| Crystal | Symmetry | Case | Functional | Remark | Result |
|---|---|---|---|---|---|
| orthorhombic KLaO6Ru2 | Amm2 | (001)-plane biaxial strain: +3.6% | GGA-PBEsol | - | cell volume per atom 12.4 Å³/atom |
| monoclinic ordered Zr0.5Ti0.5Si0.5Ge0.5 | Pm | - | revPBE | - | DOS near EF (about ±0.2 eV) 0.280 states/eV per atom |
| trigonal AsB2Sb | P3m1 | (0001)-plane biaxial strain: -1.6% | HSE06@PBE | - | computed minimum direct band gap 2.038 eV |
| Sb2Te3 | - | 2D slab, biaxially strained in plane by +3% | GGA-PBE | without LO-TO splitting | highest optical phonon frequency at Γ 158 1/cm |
| cubic Be15Ni8V6 | Fm-3m | - | GGA-PBE | - | maximum spin magnetic moment on a single atom 0.000 μB |
| monoclinic GeO6Si2 | C2 | ε_[010] = +1%, uniaxial | PET-OMat-S (machine-learned potential) | - | cell volume per atom 13.7 Å³/atom |
| rhombohedral ordered In0.5Ga0.5Sb0.75As0.25 | R3m | - | PET-OMat-S (machine-learned potential) | - | bulk modulus 42 GPa |
| tetragonal MoNiTi2 | P4/mmm | - | MACE-MPA-0 (machine-learned potential) | - | enthalpy of formation -0.28 eV/atom |